Calculated properties

compound	system	functional	remark	result
bilayer of GaSe-type Ga2SSe (S-Ga-Ga-Se from the bottom) on GaSe in AbbA AbbA stacking	stacking sequence read from the bottom up, capital letters denote anions, lattice-matched by strain	HSE06-D3(BJ) on r2SCAN+rVV10 geometries	not checked against measurements	electrostatic potential step (vacuum above minus below) 236.0 mV
bilayer van der Waals heterostructure of CdCl2 on GaSe with parallel AbbA BcA stacking	stacking sequence read from the bottom up, capital letters denote anions, lattice-matched by strain	rev-vdW-DF2	not checked against measurements	electrostatic potential step (vacuum above minus below) 36.5 mV; interlayer shear mode of rigid layers 14.0 cm-1; interlayer breathing mode of rigid layers 28.2 cm-1
bilayer of GaSe-type Ga2SSe (Se-Ga-Ga-S from the bottom) on ZrS2 midway between AbC AbbA and AbC BccB stacking	stacking sequence read from the bottom up, capital letters denote anions, lattice-matched by strain	optB86b-vdW	not checked against measurements	electrostatic potential step (vacuum above minus below) -146.1 mV